First-principles data

r2SCAN+rVV10 gives LaSrPS [#160] an ab-plane effective electron mass of 0.40 m₀ and an electron effective mass along c of 0.38 m₀.
r2SCAN+U gives La2MnRhO6 [C2/m] an electron effective mass of 1.50 m₀.
HSE06 predicts that V6AgO15 [#8] has a calculated bandgap of 0.00 eV.
r2SCAN+U predicts that TiMnLi2O4 [#119] has a mh* (ab plane) of 5.3 m₀ and a c-axis hole effective mass of 13 m₀.
r2SCAN predicts that Fe2P3S [Pm] (remark: metallic, and in good metals electrons carry most of the heat) has a B/G of 1.14, a vl of 8.32 km/s, a transverse acoustic velocity of 5.30 km/s, a mean sound velocity vm of 5.82 km/s, a Debye characteristic temperature of 737 K and a κ_min of 1.9 W/m-K.
r2SCAN predicts that Mg2Ca10Ba [#69] has a ħω_p (intraband, unscreened) of 2.85 eV, a lowest principal unscreened plasma frequency of 2.60 eV, a lowest-energy plasmon of 3.88 eV, a width Δ(ħω) of the transparency band above the plasmon of 0.00 eV, a localized surface plasmon resonance quality factor −ε1/ε2 at 633 nm of 2.2 and a solar-weighted absorptance of an optically thick sample of 23 %.
r2SCAN gives Ga3NbHf4 [#140] a DOS at EF of 0.70 per eV per atom.
r2SCAN predicts that NpCrHgO6 [#15] has an electron effective mass of 2.60 m₀.
r2SCAN predicts that ordered Sr1.5Ca0.5PuN3 [#12] has an electron effective mass of 5.60 m₀.
r2SCAN gives Pt4Mg4La3 [#71] a 5d-projected electron count per La site in the occupied bands of 2.3, an occupied La 5d band center relative to the Fermi level of -2.61 eV, a 4f-projected electron count per La site in the occupied bands of 0.2, an occupied La 4f band center relative to the Fermi level of -2.18 eV, a 5d-projected electron count per Pt site in the occupied bands of 9.2 and an occupied Pt 5d band center relative to the Fermi level of -3.34 eV.
r2SCAN+rVV10 predicts that EuCaBr4 [#10] has a hull distance of 35 meV atom⁻¹, a crystal binding energy relative to isolated atoms of 4.04 eV per atom and a mass per unit volume of 4.20 g cm⁻³.
r2SCAN gives Au3MgBa2As4 [#115] a total DOS at the Fermi energy calculated with SOC of 0.19 per eV per atom.
r2SCAN gives Ga3AgCa3 [#12] an absorption cross section per unit volume of a small sphere in water from 400 to 700 nm of 27 μm²/μm³ and an absorption cross section per unit volume of a small sphere in water from 700 to 1350 nm of 6.8 μm²/μm³.
r2SCAN gives RhMgLiF6 [#102] a size of the Mg NMR quadrupolar coupling CQ of 2.82 MHz, a position of the highest-frequency peak in the magnesium NQR spectrum of 0.801 MHz, a Vzz at the Rh nucleus of 3.10 ×10²¹ V/m² and a rhodium electric field gradient (EFG) asymmetry parameter of 0.21.
r2SCAN+rVV10 gives Cd4RbAsP2 [#166] an ab-plane effective electron mass of 0.042 m₀ and an electron effective mass along c of 0.23 m₀.
HSE06 predicts that Ni3Na2Se4 [#69] has a calculated lowest direct bandgap of 1.39 eV, a calculated Eg^SOC of 1.09 eV and a calculated spin-orbit-corrected direct band-gap energy of 1.38 eV.